DFT results

[r²SCAN+rVV10] α-cristobalite SiO2(101) with 4.9 single silanols per nm², band of the bend of CH bonded to two C and Ir (mixed with the rock of CH2 bonded to two C; the 7th highest in wavenumber of 8 such; one mode per cell) at the reacting site after the step O-H* + Ir(EtCp)(cod) → O-Ir(cod)* + EtCpH (cod = 1,5-cyclooctadiene), 1.6 nm² cell (remark: such values missed their lab check in r2SCAN+rVV10; the product may have lower forms): ν̃_harm = 909 cm-1